Simulation summary

tetragonal OsSrK$_2$O$_6$ [#87] by HSE06 => calculated band gap 2.20 eV
cubic PuCeK$_2$O$_6$ [#225] by HSE06 => calculated band gap 2.42 eV
hexagonal Au$_3$Ba$_4$Ge$_5$ [#187] by r2SCAN => calculated band gap 0.00 eV
calcite-type indium borate by GW (G0W0@r2SCAN) => calculated band gap 5.56 eV; vs measured: band gap = 5.3 eV (calcite type, powder)
monoclinic EuY2UN4 [P2_1/m] by HSE06 => calculated band gap 0.00 eV
Ca2BiScO6 [P21/c] by HSE06 => calculated band gap 3.73 eV
Sc2MnPd9 [P4/mmm] by r2SCAN => calculated band gap 0.00 eV
tetragonal BiIn$_2$Pt$_9$ [#123] by r2SCAN => calculated band gap 0.00 eV
cubic Cr$_4$FeNiS$_8$ [#216] by HSE06 => calculated band gap 0.88 eV
triclinic C$_{14}$H$_{17}$ClN$_2$O$_3$ [#2] by HSE06 => calculated band gap 2.79 eV
Sr2LuBiO6 [P21/c] by HSE06 => calculated band gap 3.60 eV
magnetoplumbite-type Cr$_9$Ga$_3$SrO$_{19}$ by HSE06 => calculated band gap 3.73 eV